First-principles data

At the rev-vdW-DF2 level, the reaction Ru(acac)2* + O* → Ru(acac)* + CH3C(O)2CHC(CH3)O* on Ru(10-15) (acac: acetylacetonate) (remark: a much lower path may exist) shows a Ru-O separation at the saddle point for the dissociating bond of 2.99 Å, a C–O distance in the transition state, forming bond of 1.80 Å, an abs(ν$_{imag}$) at the TS, rigid slab of 319 cm-1, a q$_{Bader}$(ads) at the TS of -1.90 e and a ZPE(TS) − ZPE(reactant state) of -0.13 eV.